First-principles data

According to r²SCAN, C54 TiGe2 [Fddd] has a formation enthalpy of -0.4 eV/atom. At the r²SCAN level, Cs$_2$SrSi$_4$ [P2$_1$3] shows a formation enthalpy of -0.2 eV/atom. According to r²SCAN, BaAg$_4$O$_3$ [P$\bar{6}$c2] has a formation enthalpy of -0.8 eV/atom. According to r²SCAN, Ti$_2$CrSn$_4$ [P4/mmm] has a formation enthalpy of -0.1 eV/atom. According to r²SCAN+rVV10, TiRu$_2$P$_3$ [P2$_1$/c] has a formation enthalpy of -0.9 eV/atom. At the r²SCAN+rVV10 level, BiGeSe$_4$ [P6$_3$/mmc] shows a formation enthalpy of -0.1 eV/atom. According to r²SCAN, Ca$_3$CTe [C2/m] has a formation enthalpy of -0.7 eV/atom. At the HSE level, BiPuO$_4$ [R$\bar{3}$m] shows a formation enthalpy of -2.1 eV/atom. At the r²SCAN level, PdAgGa$_2$ [C2/m] shows a formation enthalpy of -0.3 eV/atom. According to r²SCAN, Heusler ScNi2Sn [Fm-3m] has a formation enthalpy of -0.5 eV/atom. At the r²SCAN+U level, MnAl$_2$O$_4$ (manganese aluminate) [Pnma] shows a formation enthalpy of -2.9 eV/atom. Experiment gives MnAl2O4 (Fd-3m) a formation enthalpy of -2104.6 kJ/mol, or -3.116 eV/atom (298 K). According to r²SCAN, TaNbSi$_2$N$_6$ [Pm] has a formation enthalpy of -1.1 eV/atom. At the r²SCAN+U level, Co$_2$As$_2$O$_5$ [P$\bar{1}$] shows a formation enthalpy of -1.3 eV/atom. At the r²SCAN level, WCuSi2 [C2/m] shows a formation enthalpy of -0.2 eV/atom. According to r²SCAN+rVV10, NbRuS$_4$ [C2/m] has a formation enthalpy of -0.9 eV/atom. At the r²SCAN level, Ti2Ru2Si [P3m1] shows a formation enthalpy of -0.8 eV/atom. At the r²SCAN level, NiFeSe$_4$ [P2/m] shows a formation enthalpy of -0.3 eV/atom. According to r²SCAN, Na$_4$SnTe$_4$ [P$\bar{4}$2$_1$c] has a formation enthalpy of -0.9 eV/atom. According to r²SCAN, ZnGa$_2$O$_2$ [P2$_1$/c] has a formation enthalpy of -1.4 eV/atom. According to r²SCAN+rVV10, Zr$_2$SnS$_6$ [P$\bar{3}$1m] has a formation enthalpy of -1.3 eV/atom. At the r²SCAN level, YSc(BO3)2 [C2] shows a formation enthalpy of -3.2 eV/atom. At the r²SCAN+rVV10 level, Cu$_4$SnTe$_4$ [P6$_3$mc] shows a formation enthalpy of -0.1 eV/atom. At the r²SCAN+rVV10 level, Al$_2$MoO$_6$ [P2$_1$/c] shows a formation enthalpy of -2.8 eV/atom. At the r²SCAN level, Fe$_6$CN$_3$ [R3] (NSP calculation) shows a formation enthalpy of 0.4 eV/atom. At the r²SCAN level, YSi$_5$ [R$\bar{3}$m] shows a formation enthalpy of -0.3 eV/atom. At the r²SCAN+rVV10 level, In$_2$Ge$_2$S$_3$ [P$\bar{3}$m1] shows a formation enthalpy of -0.4 eV/atom. According to r²SCAN+U, CoWO₃(BO₃) [C2/m, no. 12] has a formation enthalpy of -1.9 eV/atom. According to r²SCAN, GdTaB4 [Pbam] has a formation enthalpy of -0.7 eV/atom. According to r²SCAN, MnWN$_2$ [P6$_3$/mmc] has a formation enthalpy of -0.6 eV/atom. According to r²SCAN+rVV10, BiScSe$_3$ [P2$_1$/m] has a formation enthalpy of -1.2 eV/atom. According to r²SCAN, TiTaN$_3$ [Ibca] has a formation enthalpy of -1.4 eV/atom. At the r²SCAN level, Ni$_2$AlZr$_2$N$_5$ [P3m1] shows a formation enthalpy of -0.9 eV/atom.